DFT results

Within r2SCAN meta-GGA, an O atom (bonded to 1 In and 2 Ga; 3.25 Å from the defect) at an O vacancy (charge 0; the missing O was bonded to 2 In and 1 Zn; nearest metals Zn at 1.6 Å, In at 1.9 Å, In at 1.9 Å, Ga at 3.3 Å and Zn at 3.6 Å) in a-InGaZnO₄ (cooling rate 3 K/ps) (remark: not checked against measurements; a learned potential made the glass; with the core hole its sign may differ) is found to have an initial-state contribution to the O 1s binding energy shift from the average over O atoms in the defect-free film of -0.22 eV and an O 1s BE shift (initial state only, same atom, defective minus pristine) of 0.05 eV.
Within r2SCAN meta-GGA, an O atom (bonded to 3 In and 1 Zn; 3.04 Å from the defect) at an O vacancy (charge 0; the missing O was bonded to 2 In and 1 Zn; nearest metals In at 1.3 Å, In at 2.2 Å, Zn at 2.8 Å, Ga at 3.2 Å and In at 3.5 Å) in amorphous indium gallium zinc oxide with an atomic ratio of In:Ga:Zn = 3:1:1 (remark: not checked against measurements; a learned potential made the glass; includes a lasting rearrangement of the glass; with the core hole its sign may differ) is found to have an initial-state contribution to the O 1s binding energy shift from the average over O atoms in the defect-free film of 0.15 eV and an O 1s BE shift (initial state only, same atom, defective minus pristine) of -0.22 eV.